| Formula | Theory | Remark | Result |
|---|---|---|---|
| a single Al adatom on Rh(110) | transition-state theory on r²SCAN+rVV10 with PBEsol's prefactor | this method missed its lab check on barriers; the slab's magnetism may be an artefact | single-path hopping rate in the most favourable direction at 25 °C 5.3e+08 s⁻¹; single-path hopping rate in the most favourable direction at 100 °C 3e+09 s⁻¹; single-path hopping rate in the most favourable direction at 250 °C 2.2e+10 s⁻¹; single-path hopping rate in the most favourable direction at 400 °C 6.6e+10 s⁻¹ |
| single platinum adatom on a pseudomorphic copper monolayer on platinum (111) | transition-state theory on PBEsol | not checked against measurements; the added element's arrangement is assumed; the prefactor is assumed, and may be tenfold off; only a scale, as the barrier is under 3 kT | single-path hopping rate in the most favourable direction at 250 °C 6.7e+11 s⁻¹; single-path hopping rate in the most favourable direction at 400 °C 1.6e+12 s⁻¹ |